Computed values

HSE06 hybrid DFT predicts that the hydrogen–hydrogen complex (H_i–H_i) in baddeleyite (zirconium(IV) oxide) (charge +1, spin 1/2, about C1 symmetry, nucleus: Zr with 7 O at 2.04 to 2.32 Å, 4.0 Å from the atom with the most spin) (remark: hardly checked against measurements for such a metal; this charge is never the stable one; the orbital term is left out, and may be large; the isotropic part lacks core polarization) has an axial hyperfine parameter b of ⁹¹Zr (defined by A∥ = a + 2b) of 0.81 MHz.